First-principles data

r2SCAN+U+rVV10 run on Cu₁₅O₈ (copper oxide) (space group C2/m, monoclinic) finished: mean atomic volume = 12.9 A^3/atom
r2SCAN run on Ag-Zn-Al compound Ag₃Zn₂Al (space group P2₁/m, monoclinic) finished: mean atomic volume = 15.8 A^3/atom
r2SCAN run on GeN₂Y₃ (space group P6₃/mmc, hexagonal) finished: elastic shear modulus = 82 GPa, Young's modulus E = 202 GPa
r2SCAN run on Hf8N (space group Pnnm), (122) surface finished: surface energy σ = 2.08 J m-2